Task: estimate the HSE06 ΔSCF on r2SCAN+rVV10 geometries result for a surface O atom (bonded to Hf, and to Hf of the adsorbate; accepting an H bond from O; level with the adsorbate-free surface's top heavy atom) beside the adsorbed product of the step O-Hf(NMe2)3* + O3 → O-Hf(NMe2)2(NMeCH2-OOOH)* (earlier: Hf(NMe2)4 binds at O-H and loses NMe2 as HNMe2) on hydroxylated (-111) surface of monoclinic HfO2 with 2.3 terminal and 2.3 bridging OH groups per nm² (0.76 nm⁻² coverage) (remark: its lab check passed, but had no case like this; the product may have lower forms).
Answer: O 1s binding energy (referenced to the vacuum level of the adsorbate-free surface, calibrated to one measured line) 534.74 eV and O 1s BE shift from the substrate signal -0.46 eV

Q: What does r2SCAN ΔSCF give for an O atom (neighbours Zn at 1.90 Å (which has 4 O), Zn at 1.99 Å (5 O), In at 2.18 Å (5 O), Ga at 2.19 Å (5 O)) in amorphous InGaZnO_x (In/Ga/Zn molar ratio 2/1/3) (pristine structure from quench run 2) (remark: not checked against measurements; a learned potential made the glass)?
A: The E_B(O 1s) − ⟨E_B(O 1s, defect-free film)⟩ is -0.55 eV.